Calculations on intermetallic Ca<sub>2</sub>CuAu<sub>6</sub> [P-3m1] with DFT (r2SCAN) yield an unscreened Drude plasma frequency ħω_p of 5.22 eV, a lowest of the three principal unscreened plasma energies of 4.69 eV, a LSPR quality factor −ε′/ε″ (λ = 633 nm) of 0.96, a total solar absorptance of an opaque surface of 31 %, a fraction of daylight transmitted by a 10-nm-thick film of 36 % and an energy width ΔE of the hyperbolic window of 0.00 eV.
Calculations on Rb<sub>3</sub>Ce(AsO<sub>4</sub>)<sub>2</sub> [P-3m1] with r2SCAN+U yield a Ce magnetic moment of 0.94 Bohr magnetons.
With r2SCAN+rVV10, we obtain for C<sub>14</sub>H<sub>16</sub>Cl<sub>2</sub>GaNP<sub>2</sub>S<sub>2</sub> [P-1] a closest H–C contact distance of 1.08 Å, a closest C–C contact distance of 1.39 Å, a closest N–P contact distance of 1.58 Å, a closest P–S contact distance of 2.07 Å and a closest Ga–Cl contact distance of 2.19 Å.
With DFT (r2SCAN), we obtain for LaFe<sub>2</sub>Al<sub>2</sub>B (lanthanum iron aluminum boride) [P4/mmm] a La 5d contribution to N(E<sub>F</sub>) in states per eV per La atom of 0.69, a La 4f contribution to N(E<sub>F</sub>) in states per eV per La atom of 0.039, a Fe 3d contribution to N(E<sub>F</sub>) in states per eV per Fe atom of 0.46, an Al 3p contribution to N(E<sub>F</sub>) in states per eV per Al atom of 0.17 and a B 2p contribution to N(E<sub>F</sub>) in states per eV per B atom of 0.067.